crystal; space group; method; magnetic moment per atom [μ_B/atom]
orthorhombic CoC4N2H4Br2; Cmmm; PBEsol+SOC; 0.22